DFT results

r2SCAN-D4//ωB97X-D3(BJ) predicts that the Co(OAc)2 + OAc dissociation channel of the isolated Co(OAc)3 molecule (remark: not checked against measurements) has an energy required to break the bond at T = 0 K of 2.67 eV.

ωB97M-V//ωB97X-D3(BJ) predicts that the gas-phase dissociation Cr(CO)5(NCMe) → Cr(CO)4(NCMe) + CO (NCMe: acetonitrile) (remark: not checked against measurements) has an energy required to break the bond at T = 0 K of 1.45 eV.